Simulation summary

We ran PBEsol on HSE06 geometries on an aluminum-on-silicon substitution next to a beryllium-on-silicon substitution in 4H-SiC (P63mc) (4H polytype, charge -1, spin 1, on the hexagonal site of Si and the hexagonal site of Si, about C1 symmetry, nucleus: Be with 3 C at 1.78 to 1.90 Å, part of the defect, 2.19 Å from the atom with the most spin) (remark: the ground state is unsure; the sign means little, as η is near 1) and found that its quadrupole coupling eQVzz/h of ⁹Be is -1.07 MHz.